First-principles data

According to r2SCAN, ordered Sn₀.₂Si₀.₈ (Cmcm) has a shear modulus of 50 GPa and an elastic modulus (E) of 124 GPa.
According to r2SCAN, Mg3ZnTi4O12 (R3) has a shear modulus of 88 GPa and an elastic modulus (E) of 227 GPa.